Simulation summary

We ran HSE06 on hexagonal Na6CoSe4 (P6_3mc, hexagonal) and found that its calculated widest gap near the Fermi level is 2.593 eV, its calculated gap between filled and empty levels is 2.593 eV and its largest spin moment on one atom is 2.532 μB. When a neutral native I interstitial in monoclinic RbZnI3 (C2/m, monoclinic) (supercell size: 30 atoms) is calculated with WC, the net spin moment of the cell is 1 μB and the largest spin moment on one atom is 0.277 μB.